Simulation summary

GaIn<sub>3</sub>Sb<sub>2</sub>As<sub>2</sub> [Pmm2]
functional: GGA-PBEsol
energy of mixing from GaIn3As4 and GaIn3Sb4 in the Pmm2 structure: 21.48 meV/atom